DFT results

With AM05, we obtain for smithsonite (ZnCO3) (space group R-3c) (-3.6% uniaxial strain along [0001], other dimensions held) a strain energy of 5.883 meV/atom and a uniaxial stress (+ tensile, − compressive) of -5.665 GPa.

With DFT-PBE, we obtain for Y3CdAlS7 (space group P6_3) (+0.75% biaxial strain parallel to (0001)) (remark: doubtful: it includes the strain energy of another functional's geometry) a strain energy of -2.327 meV/atom.

Calculations on NbNiAl2 (space group I-4m2) (+2% uniaxial strain along [100]) with MACE-MPA-0 (machine-learned potential) yield a strain energy of 0.240 meV/atom and a uniaxial stress (+ tensile, − compressive) of 0.339 GPa.

With DFT-PBE, we obtain for Zn3S2Te (space group I-4m2) (-4.5% biaxial strain parallel to (001)) a strain energy of 25.19 meV/atom and an average of the two in-plane principal stresses (tension taken as positive) of -4.083 GPa.

With DFT (r2SCAN), we obtain for TaVO5 (space group Pnma) (-2.4% biaxial strain parallel to (001)) a strain energy of 10.63 meV/atom and an average of the two in-plane principal stresses (tension taken as positive) of -4.183 GPa.

Calculations on TaNbO5 (space group Pmn2_1) (under uniaxial strain of -1.5% in the [001] direction) with DFT-PBEsol yield a strain energy of 2.232 meV/atom and a uniaxial stress (+ tensile, − compressive) of -3.340 GPa.

With DFT-PBE, we obtain for Ge7Si (space group P3m1) (+3% biaxial strain parallel to (0001)) a strain energy of 18.31 meV/atom and an average of the two in-plane principal stresses (tension taken as positive) of 4.032 GPa.

With DFT-PBEsol, we obtain for C3Si (space group P-4m2) (+1% biaxial strain parallel to (001)) a strain energy of 2.779 meV/atom and an average of the two in-plane principal stresses (tension taken as positive) of 5.984 GPa.

With EAM (force field), we obtain for AlCoPtNi (space group Pmmm) (under uniaxial strain of -1% in the [001] direction) a strain energy of 0.226 meV/atom and a uniaxial stress (+ tensile, − compressive) of -0.542 GPa.

With MACE-MPA-0 (machine-learned potential), we obtain for Ta2O5 (tantala) (space group Cm) ([100]–[010] shear strain: +1.5%) a strain energy of 0.174 meV/atom and a shearing stress of 0.318 GPa.

Calculations on Ba3ZrTi2O9 (space group Cmmm) (under uniaxial strain of -1.6% in the [100] direction) with PET-OMAD-S (machine-learned potential) yield a strain energy of 2.822 meV/atom and a uniaxial stress (+ tensile, − compressive) of -4.300 GPa.

With rev-vdW-DF2, we obtain for Sn2S3Se (space group P3m1) (-0.75% biaxial strain parallel to (0001)) a strain energy of 1.239 meV/atom and an average of the two in-plane principal stresses (tension taken as positive) of -1.080 GPa.

With PET-OMat-S+D3(BJ) (machine-learned potential), we obtain for Ba2SnTiO6 (space group Fm-3m) (biaxially strained by +2% in the (001) plane, cell otherwise fixed) a strain energy of 11.40 meV/atom and an average of the two in-plane principal stresses (tension taken as positive) of 6.385 GPa.

With DFT-PBE, we obtain for Y3Sc4N7 (space group Cm) (biaxially strained by -3% in the (001) plane, cell otherwise fixed) a strain energy of 35.37 meV/atom and an average of the two in-plane principal stresses (tension taken as positive) of -15.23 GPa.

With EAM (force field), we obtain for FePtPd2Ni4 (space group Pmm2) (+1% biaxial strain in the (010) plane, other dimensions held) a strain energy of 2.617 meV/atom and an average of the two in-plane principal stresses (tension taken as positive) of 3.283 GPa.

Calculations on Pt4Ni4Pd3Si5 (space group Pm) ([010]–[001] shear strain: +0.75%) with PET-OMat-S (machine-learned potential) yield a strain energy of 0.159 meV/atom and a shearing stress of 0.484 GPa.